Simulation summary

We ran r²SCAN+D4 on an orthorhombic VSCl(013) slab (Pmmn, no. 59) and found that its surface energy is 0.26 J/m².